compound, space group, case, method, remark, result
ZrPtSi2, Pmn21, -1.2% biaxial strain in the (001) plane, PBEsol, -, "near-Fermi-level density of states (DOS, window half-width ≈ 0.2 eV) 0.300 states/eV per atom; strain-induced change in total energy 4.194 meV atom⁻¹; ⟨σ∥⟩ (tension positive) -3.542 GPa"
rhombohedral Al1 Ga1 O6 Sc2, R3, "(0001) biaxial strain, ε = +2.4%", HSE06, -, theoretical bandgap 5.99 eV
trigonal Cd1 S1 Se1 Zn1, P3m1, "-2.25% biaxial strain parallel to (0001), zero out-of-plane strain", Stillinger-Weber (force field), -, lowest optical-branch frequency at the BZ center (negative for an imaginary mode) 94.74 1/cm
rhombohedral Ga2 Ge1 Te4, R3̄m, uniaxially strained by +1.5% along [0001], r²SCAN+rVV10, -, "near-Fermi-level density of states (DOS, window half-width ≈ 0.2 eV) 0.337 states/eV per atom"
orthorhombic As3 Ga1 In2, Imm2, -, PET-MAD-S 1.6 (machine-learned potential), -, volume 26.5 A^3/atom
SrPbZrTiO6, F-43m, +2.4% biaxial strain in the (001) plane, PBE, doubtful, harmonic average of the effective mass of holes over crystal directions 1.656 m₀
hexagonal Al1 Ga1 In2 Se6, P6̄m2, -, SevenNet-l3i5 (machine-learned potential), -, C44 22.79 GPa
cubic Ge5 Si3, P4̄3m, -, PBE, -, theoretical smallest direct gap 0.550 eV